First-principles data

[harmonic transition-state theory on optB88-vdW//rev-vdW-DF2] reaction Al(N(CH3)2)(hfac)* → Al(N(CH3)2)* + hfac* on Al/Cu-terminated θ-CuAl2(101), hfac: hexafluoroacetylacetonate (remark: the same calculation in rev-vdW-DF2 missed its lab check on barriers; the surface itself rearranges; a much lower path may exist; DFT didn't follow the whole path): log10 of the forward rate constant in s⁻¹ at 200 °C = -3.6, log10 of the forward rate constant in s⁻¹ at 300 °C = -0.4, log10 of the forward rate constant in s⁻¹ at 400 °C = 1.8, log10 kb (s⁻¹ per site, unit coverages) at 300 °C = 9.9